Computed values

When ZnSnMg2O4 (space group No. 25) is calculated with GW (G₀W₀@r²SCAN), the calculated energy band gap is 2.14 eV. When AuKS (space group No. 62) is calculated with rev-vdW-DF2, the calculated energy band gap is 2.00 eV. We ran HSE06 on In2Cu2Co2TiZr (space group No. 115) (+1.6% biaxial strain in (110), no Poisson relaxation) and found that its calculated energy band gap is 0.00 eV. When Cu3VY2 (space group No. 166) (in the Y2VIr3 lattice) is calculated with HSE12s, the calculated energy band gap is 0.00 eV.